First-principles data

Task: estimate the LAK on r2SCAN geometries result for an H atom (neighbours Ga at 1.61 Å (which has 3 O), In at 1.98 Å (5 O); nearest O at 2.70 and 2.77 Å) at an O vacancy holding two H (charge 0; as two H on metals; the missing O was bonded to 1 In and 2 Ga; nearest metals Ga at 1.8 Å, In at 2.2 Å, Ga at 2.5 Å, Ga at 2.9 Å and Ga at 3.5 Å) in indium gallium oxide (amorphous, 3 In per 1 Ga) (remark: such values missed their lab check, which had only other elements; a learned potential made the glass).
Answer: quadrupole coupling C_Q of ²H 0.075 MHz and field-gradient asymmetry η 0.30

Task: estimate the LAK on r2SCAN geometries result for an H atom (of a hydroxyl; nearest O at 1.010 and 1.58 Å; its O has Zn at 2.02 Å (which has 4 O), In at 2.16 Å (5 O), In at 2.34 Å (6 O)) at interstitial H (charge +1; as a hydroxyl; nearest metals Zn at 2.4 Å, Zn at 2.6 Å, Zn at 2.6 Å, In at 2.7 Å and In at 2.8 Å) in amorphous In-Zn oxide (In:Zn = 1:2) (remark: such values missed their lab check, which had only other elements; a learned potential made the glass).
Answer: quadrupole coupling C_Q of ²H 0.167 MHz and field-gradient asymmetry η 0.08

Q: What does r2SCAN give for an H atom (neighbours In at 1.87 Å (which has 5 O), In at 1.99 Å (4 O); nearest O at 2.43 and 2.67 Å) at an O vacancy holding one H (charge -1; as H on metal; the missing O was bonded to 3 In; nearest metals In at 1.9 Å, In at 2.0 Å, In at 2.4 Å, In at 2.7 Å and Zn at 4.0 Å) in indium zinc oxide (amorphous, 5 In per 1 Zn) (remark: such values missed their lab check, which had only other elements; a learned potential made the glass; the structure isn't a minimum in HSE06; it may ionize in a larger cell; metals trap two of the electrons, and in HSE06 such forms are almost never as stable as charge +1)?
A: The quadrupole coupling C_Q of ²H is 0.036 MHz and the field-gradient asymmetry η is 0.88.

Q: What does LAK on r2SCAN geometries give for an H atom (neighbours In at 1.78 Å (which has 5 O), In at 1.96 Å (5 O); nearest O at 2.35 and 2.43 Å) at interstitial H (charge -1; as H on metal; nearest metals In at 1.8 Å, In at 2.0 Å, In at 2.8 Å, In at 3.0 Å and In at 3.4 Å) in amorphous In-Ga-Zn-O (In:Ga:Zn = 3:1:2) (remark: such values missed their lab check, which had only other elements; a learned potential made the glass; usually not the lowest form at this charge; includes a lasting rearrangement of the glass)?
A: The quadrupole coupling C_Q of ²H is 0.075 MHz and the field-gradient asymmetry η is 0.17.

Task: estimate the r2SCAN result for an H atom (of a hydroxyl; nearest O at 0.979 and 1.86 Å; its O has Ga at 2.00 Å (which has 4 O), In at 2.05 Å (6 O)) at interstitial H (charge -1; as a hydroxyl; nearest metals Ga at 2.5 Å, In at 2.6 Å, Ga at 2.7 Å, Ga at 3.0 Å and Ga at 3.1 Å) in amorphous In-Ga oxide (In:Ga = 1:5) (remark: such values missed their lab check, which had only other elements; a learned potential made the glass; metals trap two of the electrons, and in HSE06 such forms are almost never as stable as charge +1).
Answer: quadrupole coupling C_Q of ²H 0.248 MHz and field-gradient asymmetry η 0.06

Task: estimate the r2SCAN result for an H atom (neighbours Zn at 1.57 Å (which has 3 O), In at 2.25 Å (6 O); nearest O at 2.48 and 2.67 Å) at an O vacancy holding one H (charge +1; as H on metal; the missing O was bonded to 1 In, 1 Ga and 2 Zn; nearest metals Ga at 2.0 Å, Zn at 2.2 Å, Zn at 2.4 Å, In at 3.0 Å and Ga at 3.1 Å) in amorphous InGaZnO4 (remark: such values missed their lab check, which had only other elements; a learned potential made the glass).
Answer: quadrupole coupling C_Q of ²H 0.071 MHz and field-gradient asymmetry η 0.10

Task: estimate the HSE06 on r2SCAN geometries result for an H atom (neighbours Zn at 1.70 Å (which has 3 O), In at 1.88 Å (5 O); nearest O at 2.49 and 2.52 Å) at interstitial H (charge -1; as H on metal; nearest metals Zn at 1.7 Å, In at 1.9 Å, Zn at 2.3 Å, In at 2.7 Å and In at 3.3 Å) in amorphous In-Ga-Zn-O (In:Ga:Zn = 3:1:1) (remark: such values missed their lab check, which had only other elements; a learned potential made the glass; usually not the lowest form at this charge; includes a lasting rearrangement of the glass).
Answer: quadrupole coupling C_Q of ²H 0.057 MHz and field-gradient asymmetry η 0.42

Task: estimate the LAK on r2SCAN geometries result for an H atom (of a hydroxyl; nearest O at 0.972 and 2.16 Å; its O has Zn at 2.00 Å (which has 4 O), Zn at 2.11 Å (4 O), Zn at 2.14 Å (4 O)) at interstitial H (charge +1; as a hydroxyl; nearest metals Zn at 2.4 Å, Zn at 2.5 Å, Zn at 2.5 Å, Zn at 2.6 Å and Zn at 2.6 Å) in gallium zinc oxide (amorphous, 1 Ga per 5 Zn) (remark: such values missed their lab check, which had only other elements; a learned potential made the glass).
Answer: quadrupole coupling C_Q of ²H 0.280 MHz and field-gradient asymmetry η 0.02

Q: What does HSE06 on r2SCAN geometries give for an H atom (neighbours Zn at 1.71 Å (which has 3 O), Zn at 1.72 Å (3 O); nearest O at 2.76 and 2.77 Å) at interstitial H (charge -1; as H on metal; nearest metals Zn at 1.7 Å, Zn at 1.7 Å, Zn at 2.8 Å, Ga at 2.8 Å and Zn at 3.1 Å) in amorphous Ga-Zn oxide (Ga:Zn = 1:2) (remark: such values missed their lab check, which had only other elements; a learned potential made the glass; usually not the lowest form at this charge)?
A: The quadrupole coupling C_Q of ²H is 0.059 MHz and the field-gradient asymmetry η is 0.29.

Task: estimate the r2SCAN result for an H atom (of a hydroxyl; nearest O at 0.970 and 2.49 Å; its O has Zn at 2.04 Å (which has 4 O), Zn at 2.05 Å (4 O), In at 2.24 Å (6 O)) at interstitial H (charge +1; as a hydroxyl; nearest metals Zn at 2.5 Å, Zn at 2.5 Å, In at 2.8 Å, In at 2.9 Å and In at 3.1 Å) in indium zinc oxide (amorphous, 1 In per 1 Zn) (remark: such values missed their lab check, which had only other elements; a learned potential made the glass).
Answer: quadrupole coupling C_Q of ²H 0.285 MHz and field-gradient asymmetry η 0.03

Q: What does r2SCAN give for an H atom (of a hydroxyl; nearest O at 0.991 and 1.71 Å; its O has Zn at 1.94 Å (which has 4 O), Zn at 2.22 Å (5 O), In at 2.26 Å (6 O)) at interstitial H (charge +1; as a hydroxyl; nearest metals Zn at 2.2 Å, Zn at 2.3 Å, Zn at 2.4 Å, In at 2.8 Å and In at 2.9 Å) in amorphous In-Ga-Zn oxide (In:Ga:Zn = 5:1:6) (remark: such values missed their lab check, which had only other elements; a learned potential made the glass)?
A: The quadrupole coupling C_Q of ²H is 0.212 MHz and the field-gradient asymmetry η is 0.07.

Task: estimate the r2SCAN result for an H atom (of a hydroxyl; nearest O at 0.975 and 1.89 Å; its O has Ga at 1.95 Å (which has 5 O), Ga at 1.96 Å (5 O)) at interstitial H (charge +1; as a hydroxyl; nearest metals Ga at 2.3 Å, Ga at 2.4 Å, Ga at 2.5 Å, Ga at 2.7 Å and Ga at 3.1 Å) in Ga₂O₃ in the amorphous state (remark: such values missed their lab check, which had only other elements; a learned potential made the glass).
Answer: quadrupole coupling C_Q of ²H 0.255 MHz and field-gradient asymmetry η 0.09

Q: What does HSE06 on r2SCAN geometries give for an H atom (neighbours Ga at 1.53 Å (which has 3 O); nearest O at 2.72 and 2.78 Å; H at 2.01 Å) at an O vacancy holding two H (charge 0; as two H on metals; the missing O was bonded to 1 In, 1 Ga and 1 Zn; nearest metals Ga at 2.2 Å, Zn at 2.2 Å, In at 2.3 Å, Zn at 3.3 Å and Zn at 3.5 Å) in amorphous In-Ga-Zn-O (In:Ga:Zn = 1:3:6) (remark: such values missed their lab check, which had only other elements; a learned potential made the glass)?
A: The quadrupole coupling C_Q of ²H is 0.084 MHz and the field-gradient asymmetry η is 0.01.

Q: What does r2SCAN give for an H atom (neighbours In at 1.92 Å (which has 4 O), In at 2.02 Å (4 O); nearest O at 2.67 and 2.75 Å) at an O vacancy holding one H (charge -1; as H on metal; the missing O was bonded to 3 In; nearest metals In at 2.0 Å, In at 2.0 Å, In at 2.2 Å, In at 3.3 Å and In at 3.8 Å) in amorphous In-Zn oxide (In:Zn = 2:1) (remark: such values missed their lab check, which had only other elements; a learned potential made the glass; the structure isn't a minimum in HSE06; it may ionize in a larger cell; metals trap two of the electrons, and in HSE06 such forms are almost never as stable as charge +1; includes a lasting rearrangement of the glass)?
A: The quadrupole coupling C_Q of ²H is 0.056 MHz and the field-gradient asymmetry η is 0.10.

Task: estimate the LAK on r2SCAN geometries result for an H atom (of a hydroxyl; nearest O at 0.975 and 2.01 Å; its O has Ga at 1.90 Å (which has 4 O), In at 2.26 Å (5 O)) at interstitial H (charge -1; as a hydroxyl; nearest metals Ga at 2.3 Å, Ga at 2.8 Å, In at 2.9 Å, Zn at 2.9 Å and In at 3.3 Å) in amorphous In-Ga-Zn-O (In:Ga:Zn = 2:2:1) (remark: such values missed their lab check, which had only other elements; a learned potential made the glass; metals trap two of the electrons, and in HSE06 such forms are almost never as stable as charge +1; includes a lasting rearrangement of the glass).
Answer: quadrupole coupling C_Q of ²H 0.271 MHz and field-gradient asymmetry η 0.10

Task: estimate the LAK on r2SCAN geometries result for an H atom (of a hydroxyl; nearest O at 0.967 and 2.19 Å; its O has Ga at 1.92 Å (which has 5 O), In at 2.11 Å (6 O)) at interstitial H (charge -1; as a hydroxyl; nearest metals Ga at 2.4 Å, In at 2.6 Å, In at 2.6 Å, Ga at 2.8 Å and In at 2.9 Å) in indium gallium oxide (amorphous, 2 In per 1 Ga) (remark: such values missed their lab check, which had only other elements; a learned potential made the glass; metals trap two of the electrons, and in HSE06 such forms are almost never as stable as charge +1).
Answer: quadrupole coupling C_Q of ²H 0.287 MHz and field-gradient asymmetry η 0.05

Q: What does LAK on r2SCAN geometries give for an H atom (neighbours Ga at 1.61 Å (which has 3 O), Ga at 1.97 Å (5 O); nearest O at 2.42 and 2.55 Å) at interstitial H (charge -1; as H on metal; nearest metals Ga at 1.6 Å, Ga at 2.0 Å, Ga at 2.8 Å, In at 3.2 Å and In at 3.2 Å) in indium gallium oxide (amorphous, 1 In per 1 Ga) (remark: such values missed their lab check, which had only other elements; a learned potential made the glass; usually not the lowest form at this charge)?
A: The quadrupole coupling C_Q of ²H is 0.071 MHz and the field-gradient asymmetry η is 0.21.

Task: estimate the r2SCAN result for an H atom (neighbours In at 1.88 Å (which has 4 O), In at 2.35 Å (4 O), In at 2.42 Å (5 O); nearest O at 2.86 and 2.89 Å) at an O vacancy holding one H (charge +1; as H on metal; the missing O was bonded to 3 In; nearest metals In at 2.2 Å, In at 2.2 Å, In at 2.3 Å, In at 3.8 Å and In at 3.8 Å) in In₂O₃ in the amorphous state (remark: such values missed their lab check, which had only other elements; a learned potential made the glass).
Answer: quadrupole coupling C_Q of ²H 0.040 MHz and field-gradient asymmetry η 0.36

Task: estimate the LAK on r2SCAN geometries result for an H atom (neighbours Zn at 1.68 Å (which has 3 O), Zn at 1.75 Å (3 O); nearest O at 2.79 and 2.90 Å) at an O vacancy holding one H (charge +1; as H on metal; the missing O was bonded to 2 Ga and 2 Zn; nearest metals Zn at 1.6 Å, Zn at 1.9 Å, Ga at 3.1 Å, Zn at 3.1 Å and Ga at 3.2 Å) in gallium zinc oxide (amorphous, 1 Ga per 1 Zn) (remark: such values missed their lab check, which had only other elements; a learned potential made the glass; includes a lasting rearrangement of the glass).
Answer: quadrupole coupling C_Q of ²H 0.055 MHz and field-gradient asymmetry η 0.48

Q: What does HSE06 on r2SCAN geometries give for an H atom (neighbours In at 1.85 Å (which has 5 O), In at 1.91 Å (5 O); nearest O at 2.56 and 2.64 Å) at interstitial H (charge -1; as H on metal; nearest metals In at 1.8 Å, In at 1.9 Å, Zn at 3.1 Å, In at 3.3 Å and Ga at 3.3 Å) in amorphous In-Ga-Zn-O (In:Ga:Zn = 4:1:1) (remark: such values missed their lab check, which had only other elements; a learned potential made the glass; usually not the lowest form at this charge)?
A: The quadrupole coupling C_Q of ²H is 0.076 MHz and the field-gradient asymmetry η is 0.05.

Q: What does r2SCAN give for an H atom (neighbours In at 1.85 Å (which has 4 O), In at 2.17 Å (5 O); nearest O at 2.79 and 2.86 Å) at an O vacancy holding one H (charge +1; as H on metal; the missing O was bonded to 3 In and 1 Zn; nearest metals In at 1.9 Å, In at 2.5 Å, In at 2.5 Å, Zn at 2.6 Å and In at 3.3 Å) in amorphous In-Ga-Zn oxide (In:Ga:Zn = 5:1:3) (remark: such values missed their lab check, which had only other elements; a learned potential made the glass; includes a lasting rearrangement of the glass)?
A: The quadrupole coupling C_Q of ²H is 0.054 MHz and the field-gradient asymmetry η is 0.02.

Task: estimate the r2SCAN result for an H atom (neighbours In at 1.88 Å (which has 4 O), In at 2.08 Å (5 O); nearest O at 2.77 and 2.81 Å) at an O vacancy holding one H (charge +1; as H on metal; the missing O was bonded to 2 In and 1 Ga; nearest metals In at 2.0 Å, In at 2.1 Å, Ga at 3.0 Å, In at 3.3 Å and Zn at 3.3 Å) in amorphous In-Ga-Zn-O (In:Ga:Zn = 1:2:1) (remark: such values missed their lab check, which had only other elements; a learned potential made the glass).
Answer: quadrupole coupling C_Q of ²H 0.058 MHz and field-gradient asymmetry η 0.09

Task: estimate the LAK on r2SCAN geometries result for an H atom (neighbours Ga at 1.57 Å (which has 3 O); nearest O at 2.66 and 2.73 Å) at an O vacancy holding one H (charge +1; as H on metal; the missing O was bonded to 2 Ga and 2 Zn; nearest metals Ga at 1.8 Å, Zn at 2.1 Å, Ga at 2.4 Å, Zn at 2.6 Å and Ga at 3.4 Å) in gallium zinc oxide (amorphous, 2 Ga per 1 Zn) (remark: such values missed their lab check, which had only other elements; a learned potential made the glass).
Answer: quadrupole coupling C_Q of ²H 0.080 MHz and field-gradient asymmetry η 0.05

Q: What does r2SCAN give for an H atom (neighbours Ga at 1.59 Å (which has 3 O), Zn at 1.81 Å (3 O), In at 2.39 Å (4 O); nearest O at 2.58 and 2.65 Å) at an O vacancy holding one H (charge -1; as H on metal; the missing O was bonded to 1 In, 1 Ga and 2 Zn; nearest metals In at 1.9 Å, Ga at 1.9 Å, Zn at 2.4 Å, Zn at 2.4 Å and Zn at 3.4 Å) in amorphous In-Ga-Zn-O (In:Ga:Zn = 2:1:3) (remark: such values missed their lab check, which had only other elements; a learned potential made the glass; it may ionize in a larger cell; metals trap two of the electrons, and in HSE06 such forms are almost never as stable as charge +1)?
A: The quadrupole coupling C_Q of ²H is 0.076 MHz and the field-gradient asymmetry η is 0.38.